Computed values

TaNb₄C₅ in R3̄m, rhombohedral, +3% biaxial strain in the (0001) plane by LDA (VWN) (remark: doubtful: the k-mesh, or the interpolation on it, may be too coarse) => density of electronic states g(E) within roughly 0.2 eV on either side of the Fermi level 0.414 states/eV per atom
PtCoO₂ in R3̄m, rhombohedral by r2SCAN+rVV10 (remark: doubtful) => density of electronic states g(E) within roughly 0.2 eV on either side of the Fermi level 0.125 states/eV per atom
Hf2Se3Te in P3m1, on the lattice of Pt2Se3Te by PBE+D3(BJ) => density of electronic states g(E) within roughly 0.2 eV on either side of the Fermi level 0.240 states/eV per atom, intraband plasma frequency ωp (isotropic average) 2.607 eV, bare in-plane plasma frequency ωp,ab 3.032 eV, direction-averaged ρλ 37.64 10⁻¹⁶ Ω m², basal-plane resistivity scaling figure of merit (ρ0λ) 28.65 10⁻¹⁶ Ω m²
NbAl in P-6m2 by AM05 => density of electronic states g(E) within roughly 0.2 eV on either side of the Fermi level 0.677 states/eV per atom, mean carrier speed at the Fermi energy 4.855 10⁵ m/s